Q: What does rev-vdW-DF2 give for As1 P1 Sn1 Zn1 [Pmm2, orthorhombic] (under uniaxial strain of +0.5% in the [010] direction)?
A: The average volume per atom is 25 Å^3/atom.

In experiments on unstrained Zr0.5Ti0.5O2 (orthorhombic, Pbcn), the density is 5.15 g/cm³ (theoretical density from unit cell).
Q: What does PBEsol give for ordered Zr0.5Ti0.5O2 [Cm, monoclinic] (under uniaxial strain of +1.6% in the [010] direction)?
A: The a-axis lattice constant is 12.72 angstrom, the lattice parameter b is 3.927 angstrom, the length of lattice vector c is 6.744 angstrom, the density is 4.180 g/cm³, the ⟨dNN⟩ is 1.915 angstrom and the minimum first-shell coordination distance d_min of O is 1.741 angstrom.

Q: What does PBEsol give for Ge2 O6 Sn1 [C2, monoclinic] (+2% biaxial strain parallel to (010)) (remark: doubtful)?
A: The ⟨dNN⟩ is 1.790 angstrom and the minimum first-shell coordination distance d_min of O is 1.762 angstrom.

Q: What does PBEsol give for In5Ga3P3Sb5 [Pm] (+2.4% biaxial strain in the (100) plane, other dimensions held)?
A: The energy relative to the unstrained structure is 11.37 meV per atom and the average in-plane normal stress (+ tensile, − compressive) is 2.580 GPa.